At the GGA-PBEsol level, AgZnInS₃ [Cm, #8] shows a bulk modulus of 67 GPa.
According to SevenNet-0+D3(BJ) (machine-learned potential), Ba₂MgF₆ [P3̄m1, #164] has a bulk modulus of 71 GPa.
According to GGA-PBEsol, Zr₂WMo₃N₆ [P312, #149] has a bulk modulus of 334 GPa.
According to SevenNet-0+D3(BJ) (machine-learned potential), Lu₄S₃O₄ [Amm2, #38] has a bulk modulus of 101 GPa.
At the r²SCAN level, B19 MoRh shows a bulk modulus of 288 GPa.
At the PET-OMat-S (machine-learned potential) level, SrMgScPt₂ [I4̄m2, #119] shows a bulk modulus of 74 GPa.
According to BEEF-vdW, RuAu₃ [Pm3̄m, #221] has a bulk modulus of 141 GPa.
According to PET-OMat-S (machine-learned potential), Mn2YBiO6 [R3] has a bulk modulus of 112 GPa.
At the MACE-MPA-0 (machine-learned potential) level, Ag₃In₂ [P3̄m1, #164] shows a bulk modulus of 57 GPa.
At the GGA-PBEsol level, YInOSe2 [P4/nmm] shows a bulk modulus of 77 GPa.
According to r²SCAN, Sc₂AsO₂ [I4/mmm, #139] has a bulk modulus of 97 GPa.
According to GGA-PBEsol, Li₂CdSiSe₂Te₂ [Fmm2, #42] has a bulk modulus of 33 GPa.
According to GGA-PBEsol, CsRbCu₂BrCl₃ [Cm, #8] has a bulk modulus of 25 GPa.
At the GGA-PBEsol level, GaAl₂As₃ [C222, #21] shows a bulk modulus of 71 GPa.
According to MACE-MPA-0 (machine-learned potential), Nb₃N₂ [R3̄c, #167] has a bulk modulus of 279 GPa.
According to SevenNet-0 (machine-learned potential), In₃GaP₂Sb₂ [R3m, #160] has a bulk modulus of 42 GPa.
According to GGA-PBEsol, Al₃As₂Sb [P31m, #157] has a bulk modulus of 65 GPa.
According to SevenNet-0 (machine-learned potential), Zr₂N₂Te [P6₃/mmc, #194] has a bulk modulus of 126 GPa.
According to SevenNet-0 (machine-learned potential), PbSi₅C₄Ge₂ [P3m1, #156] (remark: doubtful: it relaxed to a cell whose proportions differ from the given one's by over 8%) has a bulk modulus of 85 GPa.
At the PET-OMAD-S (machine-learned potential) level, HfZrVN₂ [R3m, #160] shows a bulk modulus of 213 GPa.
At the PET-OMAD-S (machine-learned potential) level, In₂BAlAs₄ [R3m, #160] shows a bulk modulus of 66 GPa.
At the GGA-PBEsol level, Y₂Cu₃Al [Cm, #8] shows a bulk modulus of 90 GPa.
According to GGA-PBEsol, Rh₂AgCu₃ [P4/mmm, #123] has a bulk modulus of 186 GPa.
According to GGA-PBEsol, LiIn₃Sb₂Te₂ [P4̄m2, #115] has a bulk modulus of 33 GPa.
According to GFN1-xTB (tight binding), Pd8Al [I4/mmm] has a bulk modulus of 138 GPa.
At the PET-MAD-S 1.6 (machine-learned potential) level, Zn₂Ge [Fm3̄m, #225] shows a bulk modulus of 69 GPa.
At the GGA-PBEsol level, Zr2TiMnAl3 [P6mm] shows a bulk modulus of 104 GPa.
According to SevenNet-l3i5 (machine-learned potential), NaBSiS4 [I-4] has a bulk modulus of 42 GPa.
At the PET-OMat-S (machine-learned potential) level, Ni3Zn2Al [Cmmm] shows a bulk modulus of 152 GPa.
At the GGA-PBEsol level, NbTiC [P4/nmm] shows a bulk modulus of 205 GPa.
At the GGA-PBEsol level, NbRh₂Pd [P4/mmm, #123] shows a bulk modulus of 263 GPa.
At the GGA-PBEsol level, HgCd₃Te₄ [I4̄2m, #121] shows a bulk modulus of 42 GPa.